Calculated properties

When a lone Mn ad-atom on Ru(10-10) is calculated with transition-state theory on PBEsol (remark: the same calculation in r2SCAN+rVV10 missed its lab check on barriers), the k_hop per path along the easiest direction (T = 25 °C) is 1.4e+10 s⁻¹, the k_hop per path along the easiest direction (T = 100 °C) is 4.3e+10 s⁻¹ and the k_hop per path along the easiest direction (T = 250 °C) is 1.5e+11 s⁻¹.
When a C atom (in C9H17N2Zr; bonded to 3 H and N; one of 4 alike) of the adsorbed product of the step O-H* + ZrCp(NMe2)3 → O-Zr(C5H5)(NMe2)2* + HNMe2 on hydroxylated α-Al2O3(0001), with 5.1 terminal OH and 5.1 bridging OH per nm² (coverage 0.73 per nm²) is calculated with r²SCAN ΔSCF on r²SCAN+rVV10 geometries (remark: not checked against measurements; the product may have lower forms), the C 1s core-level shift relative to C bonded to 3 H and N in gas-phase ZrCp(NMe2)3 is 0.86 eV, the initial-state part of the C 1s shift (relative to C bonded to 3 H and N in gaseous ZrCp(NMe2)3) is 1.40 eV and the final-state (screening) component of the C 1s core-level shift relative to C bonded to 3 H and one N neighbour in gaseous cyclopentadienyltris(dimethylamino)zirconium is -0.54 eV.
We ran PBEsol on HSE06 geometries on N on O's site next to N on O's site in monoclinic ZrO2 [P21/c] (charge -1, spin 1/2, on the O site with 4 Zr at a mean 2.21 Å and the O site with 4 Zr at a mean 2.21 Å, about Ci symmetry, nucleus: Zr with 6 O at 2.05 to 2.30 Å and 1 N at 2.18 Å, 2.18 Å from the atom with the most spin, mean of 2 alike) (remark: this charge is never the stable one; the isotropic part lacks core polarization) and found that its axial hyperfine parameter b of ⁹¹Zr (defined by A∥ = a + 2b) is -2.64 MHz.
We ran r²SCAN ΔSCF on an added N atom (bonded to 1 Al at 1.84 Å, 2 Hf at 2.04 to 2.10 Å and 1 Ti at 2.44 Å; 1.6 Å into the amorphous HfO2 from the electrode's outer plane) at N on O's site (1.6 Å into the amorphous HfO2 from the electrode's outer plane) in a stack of amorphous HfO2 layer between (001)-oriented Ti3AlC electrodes (remark: atoms' shifts narrowly missed their lab check; one small model of the interface; the stack's own moments are left out; the oxide's binding energies are probably too high) and found that its N 1s core-electron binding energy (CEBE) from the Fermi level, with one-line calibration to experiment is 396.17 eV.
When Ti replacing W at a ⟨100⟩ dislocation of edge character in W [Im-3m, #229] (⟨100⟩(011) slip system, dislocation line along ⟨011⟩, one defect every 8.9 Å along the dislocation) is calculated with PBEsol, the nearest-neighbor distance of Ti in the bulk is 2.73 Å and the net charge on the titanium atom from Löwdin population analysis, in the bulk is 0.30 e.
When the SiGe model cluster Si(GeH3)(OH)2-GeH3 at the second transition state of its silicon–germanium bond scission by HF in aqueous medium (2 further explicit waters, etchant at 1 mol/L, associative path; at this point: Si-Ge breaks) is calculated with ωB97M-V/SMD//B3LYP-D4, the Wiberg index of the scissile Si–Ge bond to the leaving group is 0.20, the IAO-derived charge of the silicon center is 1.52 e and the IAO-derived partial atomic charge on the Ge being displaced is -0.37 e.
When rhodium at the hafnium position in m-HfO2 (charge -2, spin 1/2, about C1 symmetry, nucleus: O with 2 Hf at 1.98 Å and 1 Rh at 2.20 Å, 2.2 Å from the atom with the most spin) is calculated with r²SCAN on HSE06 geometries (remark: in a test radical the isotropic part was over 25% off the all-electron value), the a_iso(¹⁷O) is -66.0 MHz and the electron–nuclear dipolar coupling constant T for ¹⁷O (A∥ = A_iso + 2T) is -16.5 MHz.
We ran RPBE//rev-vdW-DF2 on the reaction Si3H8* → SiH3SiH2SiH2* + H* on Si-terminated NbSi2(10-12) precovered with 13.7 Si per nm² (1.53 nm² cell) (remark: the layer has a lower arrangement that the search missed) and found that its reverse activation barrier from the separately adsorbed products is 1.70 eV and its transition-state energy relative to the gas-phase reactant is 1.13 eV.
When the surface reaction SiH2I2* → SiHI2* + H* on silicon-terminated CoSi2(111) precovered with 1.8 PF3/nm² (periodic surface cell of 1.12 square nanometres) is calculated with optB88-vdW//rev-vdW-DF2 (remark: the same calculation in rev-vdW-DF2 missed its lab check on clean surfaces' barriers), the forward barrier E_a,fwd, referenced to the adsorbed reactant is 0.61 eV and the reverse activation barrier from the separately adsorbed products is 1.40 eV.
We ran r²SCAN-D4//ωB97X-D3(BJ) on the gas-phase ligand exchange RuOF4 + SiH2Cl2 → RuOClF3 + SiH2ClF (remark: not checked against measurements) and found that its ΔH_r(T = 298 K) is -79.7 kJ/mol.
We ran r²SCAN+rVV10 on the reaction ZrCl4 → ZrCl3* + Cl* (dissociative adsorption) on bare (0001) face of low quartz (SiO2) terminated by siloxane groups (computational cell spanning 1.44 nm^2) (remark: charges from the smooth valence density) and found that its q_Bader of the atoms that came from the gas, at the transition state is -0.02 e.
We ran r²SCAN+rVV10 on the removal of one surface atom as InCl(g) on initially bare In0.5Ga0.5As(110), after adsorbing 2.7 Cl per nm² (1.46 nm² cell) (remark: not checked against measurements; a rebuilt layer, which a real surface needn't reach; an upper bound; the alloy is an ordered stand-in) and found that its ΔE_removal at the most favorable site found, with any ligands drawn from the surface is 2.59 eV.
We ran r²SCAN on Ru at the fcc Ir Σ9 (114)[1-10] symmetric tilt GB (solute coverage of one atom per 1.25 nm²) (remark: only its sign was checked against measurements; the parted cell's thin grains changed as it relaxed) and found that its Δ(2γ_int) per solute atom in the Rice-Wang model, solute at its most stable site on either fracture surface (negative = embrittling) is -0.11 eV and its change in work of separation per unit area (solute at its most stable site on either fracture surface) is -0.01 J/m2.
We ran HSE06 on boron at the indium position in InAlP2 [P-4m2, #115] and found that its nearest-neighbour B–P distance, charge state 0 is 2.09 Å and its B off-site displacement, q = 0 is 0.01 Å.
We ran r²SCAN+rVV10 on the ligand transfer O* + BF3 → O-BF2* + F*, which hands F to a top Y atom (originally bonded to 5 O) on bare bixbyite Y2O3(111) surface (in-plane supercell area: 1.94 nm2) (remark: not checked against measurements) and found that its energy of adsorption before the reaction step (negative if bound) is -2.94 eV.
When an O vacancy holding one H (charge 0; as H on metal; the missing O was bonded to 1 In and 2 Zn; nearest metals Zn at 1.6 Å, In at 2.1 Å, In at 2.5 Å, Ga at 3.0 Å and Zn at 3.0 Å) in amorphous indium gallium zinc oxide with an atomic ratio of In:Ga:Zn = 1:1:4 is calculated with r²SCAN (remark: not checked against measurements; a learned potential made the glass; this form is never the stable one in HSE06), the overall ESR hyperfine broadening from In, Ga and H nuclei (standard deviation σ) is 730.6 mT, the standard deviation of the complete electron paramagnetic resonance line shape from hyperfine coupling to all indium, gallium and hydrogen nuclei but the single largest contributor is 3.1 mT and the spin delocalization (participation ratio, fraction of the ~160-atom cell) is 0.027.
When the elementary step *PO → *O + *P on Rh(100) is calculated with optB88-vdW//rev-vdW-DF2 (remark: not checked against measurements), the energy change of the surface reaction, each species adsorbed on its own is 0.03 eV.
When the vacancy-germanium pair (Vac_N–Ge_Al) in AlN (charge -1, spin 1/2, about Cs symmetry, nucleus: Al with 4 N at 1.86 to 1.90 Å, 5.27 Å from the atom with the most spin, mean of 2 alike) is calculated with DD-PBE0 on HSE06 geometries (remark: this charge is never the stable one), the Voronoi spin population of the atom is 0.007 electrons.
We ran r²SCAN on an O atom (bonded to 1 In and 2 Ga; 3.84 Å from the defect) at interstitial H (charge -1; as H on metal; nearest metals Ga at 1.5 Å, Ga at 2.3 Å, Ga at 2.9 Å, Ga at 3.3 Å and In at 3.4 Å) in non-crystalline In-Ga oxide of metal composition In:Ga = 1:5 (remark: not checked against measurements; a learned potential made the glass; usually not the lowest form at this charge; without the cell's charged background, about 0.2 eV higher per unit of positive charge; with the core hole its sign may differ) and found that its initial-state O 1s core-level shift (CLS) from the mean O binding energy in the defect-free film is 0.29 eV and its initial-state ΔBE(O 1s) vs. the same atom without the defect is -0.08 eV.
We ran TASK on r²SCAN geometries on BAs (F-43m) with Be on 1.56% of the B sites (5.7×10²⁰ cm⁻³) (periodic array of neutral dopants, at the undoped r2SCAN lattice, no spin-orbit coupling) (remark: the same calculation in HSE06 missed its lab check) and found that its calculated band-gap change ΔE_g for jellium hole doping of the pure host to the same carrier concentration is 0.010 eV, its optical effective mass m*_opt of the dopant-free host with as many holes and a uniform neutralizing background is 0.292 mₑ and its unscreened free-carrier plasma energy of the dopant-free host under p-type jellium doping to the same carrier concentration is 1.64 eV.
We ran r²SCAN with semicore states on a Ga atom (bonded to 4 O at 1.82 to 1.86 Å) (the lower in coupling of 2 such) in non-crystalline Ga-Zn oxide of metal composition Ga:Zn = 1:2 (no defects, quench #3) (remark: such values missed their lab check; a learned potential made the glass) and found that its ⁷¹Ga quadrupolar coupling constant C_Q is -9.3 MHz.
We ran CCSD(T)//ωB97X-D3(BJ) on the gas-phase reaction MoF6 + CH3SH → Mo(CH3S)F5 + HF (remark: the same calculation in ωB97M-V missed its lab check on transition metals' reaction enthalpies) and found that its ΔH_r(T = 298 K) is 12.5 kJ/mol.
We ran r²SCAN ΔSCF on r²SCAN+rVV10 geometries on a C atom (bonded to 3 H and C; one of 4 alike) of intact adsorbed Zr(NEtMe)4 on bare β-Si3N4(0001) (coverage 0.67 per nm²) (remark: its lab check passed, but had no case like this; the surface is metastable, as it has a lower form; partly dissociated, with a bond stretched by over 18%) and found that its C 1s binding energy (referenced to the vacuum level of the adsorbate-free surface, calibrated to one measured line) is 290.46 eV.
When C49-TiSi2(021), Si-terminated, with one Si at 5.1 Å depth replaced by Br (a < c < b axis convention) is calculated with rev-vdW-DF2 (remark: the real surface would probably be partly covered by its own adatoms), the perpendicular height of bromine measured from the outermost atoms of the clean surface is -5.01 Å, the deviation of the bromine atom from the regular lattice position is 0.08 Å, the shortest Br–Ti distance is 2.65 Å, the shortest Br–Si distance is 2.72 Å, the Bader net atomic charge Q(Br) is -0.66 e and the largest atomic displacement in the host lattice is 0.28 Å.
We ran HSE06 on r²SCAN geometries on an In atom (neighbours O at 2.07, 2.12 and 2.16 Å; H at 1.97 Å; nearest metal Ga at 2.99 Å; 1.79 Å from the defect) at an O vacancy with one H 2.3 Å away (charge 0; as H on metal; the missing O was bonded to 2 In and 1 Ga; the metals nearest to the vacant site are Ga at 1.7 Å, In at 1.8 Å, In at 2.5 Å, Ga at 2.9 Å and Zn at 3.1 Å) in amorphous indium gallium zinc oxide with an atomic ratio of In:Ga:Zn = 2:3:1 (remark: a learned potential made the glass; this form is never the stable one in HSE06) and found that its atomic s spin population ρ_s in the PAW sphere is 0.048 electrons, its p component of the local spin magnetization in the PAW sphere is 0.039 electrons and its local d spin magnetization in the PAW sphere is 0.013 electrons.
We ran TASK on r²SCAN geometries on heavily doped ZnTe (F-43m) with 3.12% substitution of Te by P ([P] = 5.6×10²⁰ cm⁻³) (neutral dopants in a periodic supercell, lattice constants fixed at the undoped r2SCAN+rVV10 values, without SOC) (remark: not checked against measurements) and found that its valence band maximum minus Fermi energy for the pristine crystal with an equal number of holes in the rigid-band picture is 0.164 eV and its DOS at the Fermi level in the rigid-band approximation (undoped host, same hole density) is 5.1e+21 per eV per cm³.
We ran r²SCAN on a freestanding nanowire (growth direction [110], diameter 0.55 nm) of W2N [I41/amd, #141] (W8N4 per period, 12 atoms in total) (remark: not checked against measurements; partly reconstructed from the ideal cut; magnetic here, unlike the bulk, perhaps spuriously) and found that its E − E_bulk per atom at 0 K is 1.497 eV atom⁻¹ and its (E − E_bulk)/A at 0 K (A the nominal surface area) is 2.74 J/m2.
When the etch step *TiF + HCl(g) → *TiF-Cl + H (on 1 O) (HCl splitting its H-Cl bond) on fluorinated anatase TiO2(001), with 4.7 terminal F per nm² (1.28 nm² cell) is calculated with rev-vdW-DF2//r²SCAN+rVV10 (remark: not checked against measurements; a higher saddle may lie on the way; the saddle covers only a later part of the step), the activation energy from the adsorbed state is 0.33 eV, the transition-state energy vs. reactants at infinite separation is 0.01 eV and the highest overall barrier between any state and a later state on the energy profile is 0.33 eV.
We ran HSE06 on Ir on Ce's site in ceria (CeO2) [Fm-3m] (remark: spin-orbit coupling matters here, and is left out; less sure for a partly filled d or f shell; r2SCAN misplaces the host's 4f levels; the host's gap may be too narrow) and found that its (+4/+2) transition level above the valence band is 1.31 eV, its (+4/+2) transition level below the conduction band is 2.32 eV, its (0/-1) acceptor level above the valence band is 2.38 eV and its (0/-1) acceptor level below the conduction band is 1.25 eV.
When an O atom (bonded to 3 In; 2.47 Å from the defect) at an O vacancy holding one H (charge -1; as H on metal; the missing O was bonded to 4 In; nearest metals In at 1.7 Å, In at 2.4 Å, In at 2.5 Å, In at 2.5 Å and Zn at 2.8 Å) in non-crystalline In-Zn oxide of metal composition In:Zn = 2:1 is calculated with r²SCAN (remark: not checked against measurements; a learned potential made the glass; it may ionize in a larger cell; metals trap two of the electrons, and in HSE06 such forms are almost never as stable as charge +1; includes a lasting rearrangement of the glass; without the cell's charged background, about 0.2 eV higher per unit of positive charge; with the core hole its sign may differ), the initial-state O 1s core-level shift (CLS) from the mean O binding energy in the defect-free film is -0.63 eV and the initial-state ΔBE(O 1s) vs. the same atom without the defect is 0.20 eV.
We ran rev-vdW-DF2//r²SCAN+rVV10 on the reaction O-H* + AlMe3 → O-AlMe2* + CH4 (first ligand exchange) on Ge(100)-(2×1) with one OH and one H per dimer, all OH on the same side of the dimer row (1.28 nm² simulation cell) (remark: r2SCAN+rVV10 missed its lab check on barriers) and found that its activation energy from the adsorbed state is 0.78 eV, its saddle-point energy relative to the separated reactants is -0.55 eV and its reverse barrier from the adsorbed products is 1.96 eV.
When a Ga atom (bonded to 5 O; 3.85 Å from the defect) at an O vacancy (charge 0; the missing O was bonded to 3 Ga; nearest metals Ga at 1.5 Å, Ga at 1.7 Å, Ga at 2.9 Å, Ga at 3.0 Å and Zn at 3.5 Å) in non-crystalline Ga-Zn oxide of metal composition Ga:Zn = 5:1 is calculated with LAK on r²SCAN geometries (remark: such values missed their lab check; a learned potential made the glass), the ⁷¹Ga quadrupolar coupling constant C_Q is 13.0 MHz.